First-principles data

Zr-ended CaZrO₃ (010) covered by Os (0001) | r²SCAN+rVV10 (remark: this method failed a lab check: a work of adhesion's change between two substrates) | work of separation: 1.78 J/m^2 | metal–substrate work of adhesion W_a (not exceeding 2σ_metal): 1.78 J/m^2 | θ_c: 121 deg
Al₀.₆₈₇₅Ga₀.₃₁₂₅As₀.₅P₀.₅/Al₀.₀₆₂₅Ga₀.₉₃₇₅As₀.₂₅P₀.₇₅ heterojunction, strained to GaP (110) | HSE06 + spin-orbit coupling | conduction band step from Al₀.₆₈₇₅Ga₀.₃₁₂₅As₀.₅P₀.₅ to Al₀.₀₆₂₅Ga₀.₉₃₇₅As₀.₂₅P₀.₇₅: 0.395 eV | valence band step from Al₀.₀₆₂₅Ga₀.₉₃₇₅As₀.₂₅P₀.₇₅ to Al₀.₆₈₇₅Ga₀.₃₁₂₅As₀.₅P₀.₅: -0.160 eV | calculated band gap E_g of Al₀.₆₈₇₅Ga₀.₃₁₂₅As₀.₅P₀.₅: 1.71 eV | calculated band gap E_g of Al₀.₀₆₂₅Ga₀.₉₃₇₅As₀.₂₅P₀.₇₅: 1.95 eV
Fm3̄m Co₂FeAl (110)/Fd3̄m Si (110) | r²SCAN+rVV10 with HSE06 band edges (remark: this method failed a lab check: a barrier's change between two metals on one substrate) | Φ_Bn: 0.495 eV | Φ_Bp: 0.621 eV
Fm3̄m Cu (111) on top of P4̄m2 HgCdTe₂ (112) [zincblende (110)], lattice match 4 | r²SCAN+rVV10 (remark: this method failed a lab check: work of separation) | work of separation: 1.24 J/m^2
Cmce Ba₅Sb₄ (100) on top of Fm3̄m BaSe (100) | r²SCAN+rVV10 | work of separation: 0.507 J/m^2 | smallest cross-interface atomic separation: 3.27 Å | potential step due to the interface dipole: 1.25 eV
BP (110) contacted by TiC | r²SCAN | interface energy: 0.207 J/m^2
Fm3̄m TiN (100) on top of Immm CsS (010) | r²SCAN+rVV10 (remark: this method failed a lab check: work of separation) | work of separation: 0.441 J/m^2
InAlAs₂ (110) contacted by Ca | r²SCAN | interface energy: -2.48 J/m^2
Pnnm PtO₂ (010) on top of Pnma YCrO₃ (001) | r²SCAN+rVV10 | work of separation: 3.61 J/m^2 | smallest cross-interface atomic separation: 1.91 Å | potential step due to the interface dipole: 2.96 eV
Al₀.₆₈₇₅Ga₀.₃₁₂₅As₀.₈₇₅Sb₀.₁₂₅/In₀.₀₆₂₅Al₀.₄₃₇₅Ga₀.₅P heterojunction, strained to GaAs (001) | HSE06 + spin-orbit coupling | conduction band step from Al₀.₆₈₇₅Ga₀.₃₁₂₅As₀.₈₇₅Sb₀.₁₂₅ to In₀.₀₆₂₅Al₀.₄₃₇₅Ga₀.₅P: -0.238 eV | valence band step from In₀.₀₆₂₅Al₀.₄₃₇₅Ga₀.₅P to Al₀.₆₈₇₅Ga₀.₃₁₂₅As₀.₈₇₅Sb₀.₁₂₅: 0.458 eV | calculated band gap E_g of Al₀.₆₈₇₅Ga₀.₃₁₂₅As₀.₈₇₅Sb₀.₁₂₅: 1.63 eV | calculated band gap E_g of In₀.₀₆₂₅Al₀.₄₃₇₅Ga₀.₅P: 1.85 eV
Tl (0001)/single-layer SnSe junction | r²SCAN+rVV10 | W_ad (unrelaxed): 0.521 J/m^2 | interfacial separation d_int: 3.12 Å | work function Φ of the contact: 3.62 eV | vacuum-level shift ΔE_vac upon sheet adsorption: 0.189 eV
Pmmn RuB₂ (110)/R3̄c AlF₃ (112̄0) | r²SCAN+rVV10 with HSE06 band edges (remark: this method failed a lab check: a barrier's change between two metals on one substrate) | Φ_Bn: 3.69 eV | Φ_Bp: 7.05 eV
P4₂/mnm TaO₂ (100)/F4̄3m GaN (110) | r²SCAN+rVV10 with HSE06 band edges (remark: this method failed a lab check: a barrier's change between two metals on one substrate) | Φ_Bn: 0.372 eV | Φ_Bp: 2.63 eV
Cccm SrGa₂Te₄ (010) on top of P6₃/mmc MoSe₂ (0001) | r²SCAN+rVV10 | work of separation: 0.321 J/m^2 | smallest cross-interface atomic separation: 3.33 Å | potential step due to the interface dipole: -0.276 eV
SiGe (110) contacted by LaSi | r²SCAN | interface energy: 0.164 J/m^2
Pm3̄m CsPbBr₃ (110) on top of Pm3̄m BaZrO₃ (110), lattice match 2 | r²SCAN+rVV10 | work of separation: 0.886 J/m^2 | smallest cross-interface atomic separation: 2.37 Å | potential step due to the interface dipole: 1.76 eV
Fd3̄m MgAl₂O₄ (110) grown on P4̄3m Cu₃TaTe₄ (110) | r²SCAN+rVV10 with HSE06 band edges | valence band step from Cu₃TaTe₄ to MgAl₂O₄: -3.37 eV | conduction band step from Cu₃TaTe₄ to MgAl₂O₄: 2.27 eV
TiNb2C2 (R-3m) | r²SCAN | shear modulus G: 141 GPa | Young's modulus: 352 GPa
Ta₂Si (I4/mcm) | r²SCAN | shear modulus G: 125 GPa | Young's modulus: 317 GPa
amorphous Al₀.₈Be₀.₂O₁.₄/GaN insulator-semiconductor interface | r²SCAN with hybrid band edges (remark: a learned potential made the glass; this method failed a lab check: barrier for electrons) | conduction band step from GaN to Al₀.₈Be₀.₂O₁.₄: 2.81 eV
P4/nmm BaHI(001) on I-42d CuInS2(110) | r²SCAN+rVV10 with HSE06 band edges | valence band step from CuInS₂ to BaHI: -0.904 eV | conduction band step from CuInS₂ to BaHI: 1.40 eV
KMgF₃ (110) covered by Pd (111) | r²SCAN+rVV10 (remark: this method failed a lab check: a work of adhesion's change between two substrates) | work of separation: 0.570 J/m^2 | metal–substrate work of adhesion W_a (not exceeding 2σ_metal): 0.568 J/m^2 | θ_c: 134 deg
Ge/GaAs0.3125P0.625Sb0.0625 on Ge(110) | HSE06 + spin-orbit coupling | valence band step from GaAs₀.₃₁₂₅P₀.₆₂₅Sb₀.₀₆₂₅ to Ge: 0.649 eV | calculated band gap E_g of Ge: 0.716 eV | calculated band gap E_g of GaAs₀.₃₁₂₅P₀.₆₂₅Sb₀.₀₆₂₅: 1.55 eV
Fm-3m Cu(111) on R-3m SnSb2Te4(0001) | r²SCAN+rVV10 with HSE06 band edges (remark: this method failed a lab check: a barrier's change between two metals on one substrate) | Φ_Bn: -0.275 eV | Φ_Bp: 0.493 eV